Calculated properties

RPBE gives O diffusion along the Σ13 (320)[001] symmetric tilt grain boundary in fcc Cu (remark: the same calculation in r2SCAN missed its lab check) an E_seg relative to the most stable bulk Cu site (negative = bound) of -0.95 eV.